Ru (P6₃/mmc), vacancy-mediated migration of lithium, substitutional on the Ru site, paired with V_Ru | RPBE on r2SCAN geometries (remark: not checked against measurements) | migration barrier (in all three dimensions) 1.81 eV | top of the highest hop in which the guest moves (above the lowest guest-vacancy pair) 0.60 eV | solute-vacancy binding energy (positive if they attract) 0.20 eV
amorphous-phase In₂O₃, O atom (bonded to 3 In; 3.82 Å from the defect) at an O vacancy (charge 0; the missing O was bonded to 3 In; nearest metals In at 1.7 Å, In at 2.1 Å, In at 2.3 Å, In at 3.3 Å and In at 4.0 Å) | HSE06 on r2SCAN geometries (remark: such values missed their lab check; a learned potential made the glass; the structure isn't a minimum in HSE06; it may ionize in a larger cell) | quadrupole coupling C_Q of ¹⁷O 3.89 MHz